Simulation summary

crystal; space group; system; method; remark; result; experiment
diamond cubic Si (001); -; 16.3 Å film, hydrogen-capped; DFT (PBE); doubtful: it includes the strain energy of another functional's geometry; surface energy relative to the bulk and H2 molecules 0.418 J/m²; -
Cd4Te3Se; P63mc; -; DFT (PBEsol); -; energy of mixing from CdTe and CdSe in the P63mc structure 5.939 meV/atom; -
orthorhombic SnBi2SeS2; #71; -; DFT (PBE); -; "density 7.111 g/cm³; mean distance to the nearest neighbour 2.944 Å; lattice constant a 4.583 Å; lattice constant b 5.992 Å; lattice constant c 11.56 Å; mean distance from Se to its 6 nearest neighbours 3.037 Å"; -
L12 Fe3Ni (111); #221; 8.0 Å film; DFT (PBEsol); doubtful; "density of states within about 0.2 eV of the Fermi level 1.146 states/eV per atom; spin polarisation near the Fermi level -60.74 %; largest spin moment on one atom 2.714 μB"; -
AgAl; P2/m; (100) surface, 13.5 Å film; PBEsol+D3(BJ); -; work function 4.24 eV; -
rhombohedral potassium mercury phosphide K4HgP2; #166; under +0.8% of biaxial strain in the (0001) plane; HSE06 hybrid DFT; -; "computed widest gap near the Fermi level 1.620 eV; computed gap between filled and empty levels 1.620 eV"; -
tetragonal ruthenium nickel silicide RuNiSi2 (110); #123; 8.2 Å film; DFT (PBE); -; work function 4.68 eV; -
antifluorite Li2S (111); #225; 13.2 Å film; DFT (PBEsol); -; ionization energy 4.67 eV; -
orthorhombic titanium vanadium oxide TiV3O8; #71; -; DFT (PBE); -; "lattice constant a 5.747 Å; lattice constant b 6.486 Å; lattice constant c 6.523 Å; density 4.490 g/cm³; mean distance to the nearest neighbour 1.923 Å; shortest distance between two atoms 1.914 Å"; -
trigonal intermetallic CoNiCu; #156; substitutional Mn on the Cu site, 11.1% Mn; DFT (PBEsol); -; "lattice constant a 2.469 Å; lattice constant c 6.088 Å; mean distance from the doped site to its 12 nearest neighbours 2.491 Å; change in volume per atom 0.315 %"; -
trigonal SrBiSbO6 (11-20); #149; 10.9 Å film; PBE+D3(BJ); -; electron affinity 5.88 eV; -
rhombohedral cobalt gold silicide CoAuSi4 (11-20); #166; 7.8 Å film; WC; -; computed band gap 0.00 eV; -
tetragonal silver technetium oxide AgTcO4 (001); #88; 11.1 Å film; rSCAN; doubtful: it includes the strain energy of another functional's geometry; surface energy 0.20 J/m2; -
orthorhombic hafnium carbide HfC; #71; -; DFT (PBEsol); -; "lattice constant a 3.257 Å; lattice constant b 3.256 Å; lattice constant c 4.605 Å; density 12.96 g/cm³; mean distance to the nearest neighbour 2.302 Å; mean distance from C to its 6 nearest neighbours 2.303 Å"; HfC (NaCl type, Fm-3m): density 12.67 g/cm³ (X-ray density)
CoPt2Ni; Pmmm; (110) surface, 6.5 Å film; DFT (PBE); -; surface energy 1.69 J/m2; -
trigonal hafnium zirconium niobium nitride Hf3ZrNb2N6; #156; neutral N vacancy (site 1 of 6), 36-atom cell; DFT (PBE); -; "mean outward shift of the defect site's first shell of neighbours 0.038 Å; largest shift of a host atom 0.087 Å"; -